First-principles data

a-In–Ga–Zn–O with cation ratio In:Ga:Zn = 1:2:1, Zn atom (neighbours O at 1.92, 1.93 and 1.95 Å; H at 1.71 Å; nearest metal Ga at 3.12 Å; 1.71 Å from the defect) at an O vacancy holding one H (charge +1; as H on metal; the missing O was bonded to 2 In, 1 Ga and 1 Zn; nearest metals Zn at 2.0 Å, In at 2.2 Å, In at 2.3 Å, Ga at 2.5 Å and In at 3.3 Å) by r2SCAN (remark: not checked against measurements; a learned potential made the glass; without the cell's charged background, about 0.2 eV higher per unit of positive charge; with the core hole its sign may differ) => initial-state zinc 1s core-electron binding energy minus its mean value in the film without defects 0.53 eV, Zn 1s binding energy shift without final-state effects, relative to the same atom in the absence of the defect 0.68 eV
oxidative addition Ni(CO)3(g) + PH3(g) → NiH(PH2)(CO)3(g) by PBE0-D3(BJ)//ωB97X-D3(BJ) (remark: the same calculation in ωB97M-V missed its lab check on activation energies; a far lower saddle may exist) => enthalpy change at 298 K from the separated reactants to the singlet activated complex of step 2 of 2 98.8 kJ/mol
V adatom on bare GaN(10-10) by r²SCAN+rVV10 (remark: this method missed its lab check on metal adatoms; a lower site may have been missed; functionals disagree on its spin; one such structure, met by chance) => adsorption energy vs. the gas-phase atom in the incorporated or restructured geometry -4.889 eV
monoclinic HfO2 (space group P21/c), Ba on Hf's site next to S on O's site, charge -1, spin 1/2, on the O site with 3 Hf at a mean 2.08 Å, about C1 symmetry, nucleus: O with 4 Hf at 2.14 to 2.29 Å, 2.89 Å from the atom with the most spin by HSE06 (remark: this charge is never the stable one) => smallest-magnitude principal value of the ¹⁷O hyperfine tensor -3.79 MHz, ¹⁷O HFC principal value Aii (second largest in magnitude) -3.94 MHz, largest-magnitude principal value of the ¹⁷O hyperfine tensor -9.96 MHz, core-polarization contribution to the ¹⁷O isotropic hyperfine coupling constant 1.46 MHz